First-principles data

## gas-phase reaction Hf(MeCp)(NH2)3 → Hf(MeCp)(NH2)2 + NH2
ωB97M(2)//PBE0-D3(BJ) results
remark: not checked against measurements
bond dissociation enthalpy at 298 K: 429.8 kJ/mol

## gas-phase reaction In(NMe2)(OiPr)2 → In(NMe2)(OiPr) + OiPr
CCSD(T)//PBE0-D3(BJ) results
remark: not checked against measurements
bond dissociation enthalpy at 298 K: 312.4 kJ/mol

## gas-phase reaction GeH3(SiH3) → GeH3 + SiH3
CCSD(T)//PBE0-D3(BJ) results
bond dissociation enthalpy at 298 K: 305.6 kJ/mol

## the gas-phase reaction GaH2F → GaHF + H
PBE0-D3(BJ) results
remark: not checked against measurements
bond dissociation enthalpy at 298 K: 315.5 kJ/mol
reaction entropy at 298 K and 1 bar: 121 J/(mol K)

## gas-phase reaction GaH3(PMe3) → GaH3 + PMe3
r2SCAN-D4//PBE0-D3(BJ) results
remark: this method missed its lab check
bond dissociation enthalpy at 298 K: 110.1 kJ/mol

## the gas-phase reaction YCp2(SiMe3) → YCp2 + SiMe3
CCSD(T)//PBE0-D3(BJ) results
remark: not checked against measurements; the program warned about an electronic state
bond dissociation enthalpy at 298 K: 255.6 kJ/mol

## gas-phase reaction TiCl3(NHEt) → TiCl3 + NHEt
PBE0-D3(BJ) results
remark: not checked against measurements
bond dissociation enthalpy at 298 K: 306.6 kJ/mol
reaction entropy at 298 K and 1 bar: 171 J/(mol K)

## gas-phase reaction SiCpMe3 → SiMe3 + Cp
ωB97M(2)//PBE0-D3(BJ) results
remark: not checked against measurements
bond dissociation enthalpy at 298 K: 326.8 kJ/mol

## gas-phase reaction Bi(OEt)3 → Bi(OEt)2 + OEt
r2SCAN-D4//PBE0-D3(BJ) results
remark: not checked against measurements
bond dissociation enthalpy at 298 K: 254.5 kJ/mol

## the gas-phase reaction Y(iPr-fmd)3 → Y(iPr-fmd)2 + iPr-fmd, iPr-fmd: N,N'-diisopropylformamidinato
ωB97M(2)//PBE0-D3(BJ) results
remark: not checked against measurements; the functionals disagree widely
bond dissociation enthalpy at 298 K: 514.7 kJ/mol

## gas-phase reaction GaMe2(NEt2) → GaMe(NEt2) + Me
r2SCAN-D4//PBE0-D3(BJ) results
remark: not checked against measurements
bond dissociation enthalpy at 298 K: 295.1 kJ/mol

## the gas-phase reaction BBr3(thf) → BBr3 + THF, thf: tetrahydrofuran
PBE0-D3(BJ) results
remark: this method missed its lab check
bond dissociation enthalpy at 298 K: 76.4 kJ/mol
reaction entropy at 298 K and 1 bar: 176 J/(mol K)

## gas-phase reaction PbEt3 → PbEt2 + Et
ωB97M-V//PBE0-D3(BJ) results
bond dissociation enthalpy at 298 K: 90.5 kJ/mol
Gibbs energy of reaction at 298 K and 1 bar: 38 kJ/mol
Gibbs energy of reaction at 500 K and 1 bar: 0.0 kJ/mol
Gibbs energy of reaction at 700 K and 1 bar: -37 kJ/mol

## gas-phase reaction Ga(NH2)(NMe2)2 → Ga(NH2)(NMe2) + NMe2
r2SCAN-D4//PBE0-D3(BJ) results
remark: not checked against measurements
bond dissociation enthalpy at 298 K: 279.4 kJ/mol

## gas-phase reaction B(NMe2)2(OiPr) → B(NMe2)(OiPr) + NMe2
r2SCAN-D4//PBE0-D3(BJ) results
remark: not checked against measurements
bond dissociation enthalpy at 298 K: 413.8 kJ/mol

## gas-phase reaction MoCpEt(CO)3 → MoCpEt(CO)2 + CO
r2SCAN-D4//PBE0-D3(BJ) results
remark: this method missed its lab check
bond dissociation enthalpy at 298 K: 120.9 kJ/mol